Simulation summary

* a-InGaZnO4 (low density, 5.24 g/cc), O atom (bonded to 1 In and 2 Ga; 2.90 Å from the defect) at an O vacancy holding one H (charge +1; as H on metal; the missing O was bonded to 2 In and 1 Ga; nearest metals Ga at 1.8 Å, In at 2.3 Å, In at 2.4 Å, Ga at 3.3 Å and In at 3.4 Å): HSE06 on r2SCAN geometries (remark: such values missed their lab check; a learned potential made the glass) ¹⁷O quadrupolar coupling constant C_Q 4.67 MHz